{"formula": "wurtzite aluminum nitride", "sg": "P63mc, hexagonal", "case": "Ca at the Al position, charge 0, spin 1/2, about Cs symmetry, nucleus: Al with 4 N at 1.86 to 1.90 Å, 1.9 Å from the atom with the most spin, mean of 2 alike", "xc": "HSE06", "remark": "the isotropic part lacks core polarization", "²⁷Al principal hyperfine constant A_ii (smallest in magnitude) [MHz]": -26.1, "intermediate-magnitude principal value of the ²⁷Al hyperfine tensor [MHz]": -28.2, "largest-magnitude principal value of the ²⁷Al hyperfine tensor [MHz]": -29.0}
{"formula": "alpha-alumina", "case": "complex of Ga at the Al position and the O self-interstitial, charge -1, spin 1/2, about C1 symmetry, nucleus: Al with 7 O at 1.86 to 2.15 Å, 1.98 Å from the atom with the most spin, mean of 2 alike", "xc": "HSE06", "remark": "this charge is never the stable one; the isotropic part lacks core polarization", "²⁷Al principal hyperfine constant A_ii (smallest in magnitude) [MHz]": -29.8, "intermediate-magnitude principal value of the ²⁷Al hyperfine tensor [MHz]": -31.6, "largest-magnitude principal value of the ²⁷Al hyperfine tensor [MHz]": -32.8}